With DFT-LDA, we obtain for FITeZr (space group P1, No. 1) (remark: doubtful) a hole mass (harmonic mean over directions) of 0.671 m_e.
With DFT (PBEsol), we obtain for Cu4GeS6Si (space group P1, No. 1) a hole mass (harmonic mean over directions) of 0.365 m_e.
Calculations on O4Ru (space group C2/c, No. 15) with r2SCAN+rVV10 (remark: doubtful) yield a hole mass (harmonic mean over directions) of 2.363 m_e.
Calculations on CH3Cl (space group P2_1/c, No. 14) (at 2 GPa) with DFT-LDA yield a hole mass (harmonic mean over directions) of 1.518 m_e.